Simulation summary

crystal & symmetry & method & result \\
\hline
GaCu₂Sr & R3̄m, No. 166 & r2SCAN meta-GGA & percent expansion of the a axis for 1% volume expansion 0.25; linear strain along c (%) per 1% increase in volume 0.51 \\
NiPS3 & C2/m & r2SCAN+rVV10 & percent expansion of the a axis for 1% volume expansion 0.13; axial strain εb (%) at a volume strain of 1% 0.13; linear strain along c (%) per 1% increase in volume 0.70 \\
LaNb3O9 & P21/m & r2SCAN meta-GGA & percent expansion of the a axis for 1% volume expansion 0.27; axial strain εb (%) at a volume strain of 1% 0.29; linear strain along c (%) per 1% increase in volume 0.44 \\
Ba2VN3 & Cmce & r2SCAN meta-GGA & percent expansion of the a axis for 1% volume expansion 0.30; axial strain εb (%) at a volume strain of 1% 0.42; linear strain along c (%) per 1% increase in volume 0.28 \\
AlFe₄VSi₂ & R3̄m, No. 166 & r2SCAN meta-GGA & percent expansion of the a axis for 1% volume expansion 0.33; linear strain along c (%) per 1% increase in volume 0.34 \\
Bi₂O₆Se & Ccce, No. 68 & r2SCAN meta-GGA & percent expansion of the a axis for 1% volume expansion 0.35; axial strain εb (%) at a volume strain of 1% 0.28; linear strain along c (%) per 1% increase in volume 0.37 \\
hexagonal NiTlF₃ & P6₃/mmc, No. 194 & r2SCAN+U & percent expansion of the a axis for 1% volume expansion 0.36; linear strain along c (%) per 1% increase in volume 0.28 \\
PdLaAs & P6₃/mmc, No. 194 & r2SCAN meta-GGA & percent expansion of the a axis for 1% volume expansion 0.23; linear strain along c (%) per 1% increase in volume 0.54 \\
GaRh₅Mg₂B₂ & P4/mbm, No. 127 & r2SCAN meta-GGA & percent expansion of the a axis for 1% volume expansion 0.36; linear strain along c (%) per 1% increase in volume 0.28 \\
hexagonal GaMn₃ & - & r2SCAN meta-GGA & percent expansion of the a axis for 1% volume expansion 0.36; linear strain along c (%) per 1% increase in volume 0.29 \\
Ga₅Co₆Fe & Cmmm, No. 65 & r2SCAN meta-GGA & percent expansion of the a axis for 1% volume expansion 0.34; axial strain εb (%) at a volume strain of 1% 0.35; linear strain along c (%) per 1% increase in volume 0.30 \\
GaNd₃O₆ & Cmc2₁, No. 36 & r2SCAN meta-GGA & percent expansion of the a axis for 1% volume expansion 0.36; axial strain εb (%) at a volume strain of 1% 0.38; linear strain along c (%) per 1% increase in volume 0.25 \\
olivine-type GdNaGeO₄ & - & r2SCAN meta-GGA & percent expansion of the a axis for 1% volume expansion 0.30; axial strain εb (%) at a volume strain of 1% 0.36; linear strain along c (%) per 1% increase in volume 0.34 \\
PbS2 & I4/mcm & r2SCAN meta-GGA & percent expansion of the a axis for 1% volume expansion 0.30; linear strain along c (%) per 1% increase in volume 0.40 \\
Ni₃Nb & Pmmn, No. 59 & r2SCAN meta-GGA & percent expansion of the a axis for 1% volume expansion 0.34; axial strain εb (%) at a volume strain of 1% 0.34; linear strain along c (%) per 1% increase in volume 0.33 \\
BaNi₂P₂O₈ & R3̄, No. 148 & r2SCAN+U & percent expansion of the a axis for 1% volume expansion 0.13; linear strain along c (%) per 1% increase in volume 0.75 \\
CoZrP & Pnma, No. 62 & r2SCAN meta-GGA & percent expansion of the a axis for 1% volume expansion 0.33; axial strain εb (%) at a volume strain of 1% 0.29; linear strain along c (%) per 1% increase in volume 0.37 \\
ordered Mg₀.₄Cd₀.₂Zn₀.₄Te & I4̄m2, No. 119 & r2SCAN+rVV10 & percent expansion of the a axis for 1% volume expansion 0.35; linear strain along c (%) per 1% increase in volume 0.29 \\
NbLi₈O₆ & P1̄, No. 2 & r2SCAN meta-GGA & percent expansion of the a axis for 1% volume expansion 0.31; axial strain εb (%) at a volume strain of 1% 0.34; linear strain along c (%) per 1% increase in volume 0.29 \\